Simulation summary

compound	theory	remark	forward reaction barrier relative to the local minimum directly before the TS [eV]	activation energy for the back reaction from the local minimum just after the saddle point [eV]
bond scission of adsorbed CH3C(O)CHC(CH2)O that gives CH2C(O)CHC(CH2)O* and H* on rhodium (100)	non-spin-polarized r2SCAN+rVV10//rev-vdW-DF2	the same calculation in rev-vdW-DF2 missed its lab check; these minima needn't be the lowest	0.137	0.653
reaction AlH2(N(CH3)2)* → AlH2* + N(CH3)2* on NiAl(100)	non-spin-polarized r2SCAN+rVV10//rev-vdW-DF2	the same calculation in rev-vdW-DF2 missed its lab check; these minima needn't be the lowest	0.904	0.451
reaction AlBrI2* → AlBrI* + I* on D023-ZrAl3(110)	non-spin-polarized r2SCAN+rVV10//rev-vdW-DF2	the same calculation in rev-vdW-DF2 missed its lab check; these minima needn't be the lowest	0.029	0.230
the reaction CHCHCH* → C2H2* + CH* on Pt(111)	non-spin-polarized r2SCAN+rVV10//rev-vdW-DF2	the same calculation in rev-vdW-DF2 missed its lab check; these minima needn't be the lowest	1.142	1.398